Calculated properties

Calculations on B on Si's site next to interstitial Cu in alpha-quartz SiO2 (P3221) with r²SCAN yield a metastable acceptor ionization energy (0/-) of 6.09 eV.